DFT results

TiGa2 [No. 141] by Meep, on r2SCAN → extinction ratio of the wire grid at 193 nm 19.6 dB, TM transmittance of the wire-grid polarizer at 193 nm 41 %
zinc monoarsenide [No. 61], temperature: 600, bands: hse06, doping: 19 by Boltzmann transport at a constant relaxation time (r2SCAN's bands fitted to HSE06's, with spin-orbit coupling) → thermopower at n = 10¹⁹ cm⁻³ and T = 600 K within the constant scattering time approximation -357 μV/K, conductivity mass of electrons (n = 10¹⁹ cm⁻³, T = 600 K) 0.23 mₑ, complexity factor at 600 K under 10¹⁹ cm⁻³ electron doping 6.4, power factor S²σ at optimal electron doping at 600 K for a relaxation time of 10 fs 36.6 μW/(cm K²), best-axis power factor S²σ at optimal electron doping at 600 K for a relaxation time of 10 fs 42.7 μW/(cm K²), ratio of the maximum n-type power factor along the best axis to the worst-axis power factor at the same carrier concentration and 600 K 1.7
Sc2Zr5O13 [No. 1] by HSE06 → calculated band gap E_g 5.5 eV
CaPdAu2 [No. 123], NSP calculation by r2SCAN → K_0 100 GPa
kesterite Cu2BeSnS4, (112) surface plane by r2SCAN+rVV10 (remark: may be polar) → surface energy σ 0.7 J/m²
Dy6TlSi2 [No. 71] by r2SCAN (remark: 4f moments left out) → largest atomic magnetic moment 0.05 μB, magnetic polarization J 0.02 T, magnitude of the spin polarization at the Fermi level 5 %
Ti3ZnO [Cmcm] by r2SCAN → clean-limit London penetration depth 70 nm, r2SCAN superconducting coherence length in the clean limit, including any spin-orbit correction 542 nm, λ_ep⟨(ħω)²⟩ in r²SCAN, including any correction for spin–orbit coupling 356 meV², Allen-Dynes logarithmic average frequency ω_ln (r2SCAN, any SOC correction included) 23.9 meV
Li12Mg6Ga [R-3] by time-dependent LDA → TDDFT principal electron energy-loss peak position 9.5 eV
BaBiO3 [Pm-3m] by r2SCAN → modulus of rigidity 65 GPa, elastic modulus 165 GPa
MgTiNi [No. 129] by r2SCAN → volume per atom 16 A^3/atom
potassium hexafluoromanganate [No. 186] by HSE06 → calculated band gap E_g 5.8 eV
Na2Sb4O11 [No. 167] by HSE06 → net magnetic moment μ 0.0 Bohr magnetons per atom